rev-vdW-DF2 run on Co(acac)3 adsorbed on Si-terminated CoSi2(111) precovered with 16.1 Si per nm², 1.49 nm² cell, acac: acetylacetonate (remark: this method missed its lab check on clean surfaces) finished: adsorption energy (negative if bound) = -1.67 eV
RPBE-D3//r²SCAN+rVV10 run on HNMe2 adsorbed on bare Ge(111), with adatoms and rest atoms (2×2), coverage 0.60 per nm², intact (remark: the same calculation in r2SCAN+rVV10 missed its lab check) finished: adsorption energy (negative if bound) = -0.52 eV
rev-vdW-DF2//r²SCAN+rVV10 run on HNMe2 adsorbed on bare monoclinic ZrO2(001), coverage 0.93 per nm², intact (remark: the surface is metastable, as it has a lower form) finished: adsorption energy (negative if bound) = -1.44 eV
rev-vdW-DF2 run on HI adsorbed on Pt(111) (remark: this method missed its lab check; some starts fell apart, so it may be short-lived) finished: adsorption energy (negative if bound) = -0.72 eV
RPBE-D3//r²SCAN+rVV10 run on TaCl5/GaN(0001) with OH and H2O on the top-layer Ga atoms in a 3:1 ratio, coverage 0.95 per nm², intact (remark: not checked against measurements; the slab has an unscreened polarization field; the surface is metastable, as it has a lower form; a bond of the surface opens) finished: adsorption energy (negative if bound) = -1.33 eV
optB88-vdW//rev-vdW-DF2 run on MoO2Cl2 adsorbed on Si-terminated Mo3Si(110) precovered with 8.9 Si per nm², 1.35 nm² cell (remark: the same calculation in rev-vdW-DF2 missed its lab check on clean surfaces; an adsorbed state may be short-lived) finished: adsorption energy (negative if bound) = -2.63 eV
optB88-vdW//rev-vdW-DF2 run on IrCl(CO)3 adsorbed on Ir(111) precovered with 11.6 Al per nm², 1.03 nm² cell (remark: the same calculation in rev-vdW-DF2 missed its lab check on clean surfaces; the surface itself rearranges; an adsorbed state may be short-lived; it may split as it lands; the search may have missed a lower arrangement of the layer) finished: adsorption energy (negative if bound) = -2.05 eV, change in adsorption energy from the clean surface (positive if weaker) = 1.18 eV
rev-vdW-DF2//r²SCAN+rVV10 run on MoO2Cl2 adsorbed on bare amorphous HfO2, coverage 0.84 per nm², intact (remark: not checked against measurements; one small patch, and a learned potential made the glass) finished: adsorption energy (negative if bound) = -2.63 eV
ωB97M-V//r²SCAN+rVV10 run on MeOH adsorbed on α-quartz SiO2(0001) with 9.7 F per nm², coverage 0.70 per nm², intact (remark: not checked against measurements) finished: adsorption energy (negative if bound) = -0.46 eV
r²SCAN+rVV10 run on MoO2Cl2 on GaAs(110) with every top Ga capped by one OH and every top As capped by one H, coverage 0.74 per nm², intact (remark: not checked against measurements; the surface is metastable, as it has a lower form; at best metastable, as a reacted form is lower in r2SCAN+rVV10) finished: adsorption energy (negative if bound) = -1.29 eV
r²SCAN+rVV10//rev-vdW-DF2 run on CH3C(O)CHCCH2 adsorbed on Si-terminated IrSi(011) (axes b < a < c) precovered with 2.5 OH per nm², 1.57 nm² cell (remark: the same calculation in rev-vdW-DF2 missed its lab check on clean surfaces) finished: adsorption energy (negative if bound) = -3.56 eV, change in adsorption energy from the clean surface (positive if weaker) = -0.25 eV
r²SCAN+rVV10//rev-vdW-DF2 run on CO adsorbed on silicon-terminated RhSi(011) with the MnP structure (lattice axes b < a < c) and a precoverage of 3.8 Cl per nm², 1.58 nm² cell (remark: the same calculation in rev-vdW-DF2 missed its lab check on clean surfaces) finished: adsorption energy (negative if bound) = -1.55 eV, change in adsorption energy from the clean surface (positive if weaker) = -0.23 eV